DFT results

When BaAgSO in Pmmm is calculated with MACE-MPA-0 (machine-learned potential) (remark: doubtful: the cell and its end members may not have kept one structure), the mixing energy relative to BaAgO₂ and BaAgS₂ in the P4/mmm structure is 102.2 meV/atom.

When Ba₂Ag₂S₃O in Fmmm is calculated with r²SCAN (remark: doubtful: the cell and its end members may not have kept one structure), the mixing energy relative to BaAgO₂ and BaAgS₂ in the P4/mmm structure is 91.61 meV/atom.